compound & symmetry & theory & ΔE$_{mix}$ vs. P63mc GaP and P63mc AlP [meV/atom] \\
\hline
AlGa$_5$P$_6$ & P31m & PBE & 1.512 \\